{"formula": "C15 YCo₂", "xc": "DFT (LDA)", "magnetic moment per atom [μ_B/atom]": 0.0, "measured": "YCo2 (amorphous): saturation moment per atom 1.07 μB (per Co atom, extrapolated to 0 K)"}